Simulation summary

r2SCAN+rVV10 predicts that NaAgF4 (I4/mcm) has a mass per unit volume of 4.48 g/cm^3, an energy above the lowest-energy combination of other phases of -96 meV per atom and a cohesive energy (E_coh) of 3.21 eV/atom. In experiments on it, the density is 4.23 g/cm³ (KBrF4 type, powder, X-ray density).
r2SCAN meta-GGA gives NbPt2 (Immm) a mass per unit volume of 16.90 g/cm^3, an energy above the lowest-energy combination of other phases of -47 meV per atom, a cohesive energy (E_coh) of 6.68 eV/atom and a N(EF) of 0.54 per eV per atom.
r2SCAN meta-GGA gives Ba2La5As4S3 (I4/mmm) a mass per unit volume of 5.39 g/cm^3, an energy above the lowest-energy combination of other phases of 38 meV per atom, a cohesive energy (E_coh) of 5.22 eV/atom and a N(EF) of 0.18 per eV per atom.
r2SCAN meta-GGA predicts that AgPd3S4 (Cmmm) has a mass per unit volume of 5.83 g/cm^3, an energy above the lowest-energy combination of other phases of 32 meV per atom, a cohesive energy (E_coh) of 3.72 eV/atom and a N(EF) of 0.24 per eV per atom.
r2SCAN0 predicts that Ca7Mg16GeF48 (P1) has a mass per unit volume of 2.96 g/cm^3.
r2SCAN meta-GGA predicts that Y2GaHf3N3 (C2/m) has a mass per unit volume of 9.74 g/cm^3, a cohesive energy (E_coh) of 6.45 eV/atom and a N(EF) of 0.286 per eV per atom.
r2SCAN meta-GGA gives Fe4Ga (I4/m) a mass per unit volume of 8.00 g/cm^3, an energy above the lowest-energy combination of other phases of 69 meV per atom, a cohesive energy (E_coh) of 4.33 eV/atom and a N(EF) of 0.62 per eV per atom.
r2SCAN+rVV10 predicts that Ba3Sr2Sn4O13 (Cmcm) has a mass per unit volume of 6.69 g/cm^3, an energy above the lowest-energy combination of other phases of 14 meV per atom and a cohesive energy (E_coh) of 5.39 eV/atom.
r2SCAN meta-GGA predicts that Pd5In8 (Pm-3m) has a mass per unit volume of 9.05 g/cm^3, a cohesive energy (E_coh) of 3.55 eV/atom and a N(EF) of 0.36 per eV per atom.
r2SCAN meta-GGA predicts that VRe4B3 (I4/mcm) has a mass per unit volume of 15.83 g/cm^3, an energy above the lowest-energy combination of other phases of 137 meV per atom, a cohesive energy (E_coh) of 6.98 eV/atom and a N(EF) of 0.54 per eV per atom.
r2SCAN+U gives YCu31O48 (R3) a mass per unit volume of 6.13 g/cm^3 and an energy above the lowest-energy combination of other phases of 185 meV per atom.
r2SCAN meta-GGA predicts that Ag2ZrSiO5 (Pnna) has a mass per unit volume of 5.97 g/cm^3, an energy above the lowest-energy combination of other phases of 78 meV per atom and a cohesive energy (E_coh) of 5.60 eV/atom.
r2SCAN+rVV10 predicts that ZnSi7AsP (R3m) has a mass per unit volume of 3.02 g/cm^3, an energy above the lowest-energy combination of other phases of 59 meV per atom, a cohesive energy (E_coh) of 4.27 eV/atom and a N(EF) of 0.13 per eV per atom.
r2SCAN+U gives KFeGe2SiO8 (P-1) a mass per unit volume of 3.26 g/cm^3 and an energy above the lowest-energy combination of other phases of 31 meV per atom.
r2SCAN+U predicts that Ca2Mn2O5 (Pbam) has a mass per unit volume of 4.35 g/cm^3 and an energy above the lowest-energy combination of other phases of 33 meV per atom.
r2SCAN meta-GGA predicts that MoFeGe (F-43m) has a mass per unit volume of 8.58 g/cm^3, an energy above the lowest-energy combination of other phases of 70 meV per atom and a cohesive energy (E_coh) of 4.77 eV/atom.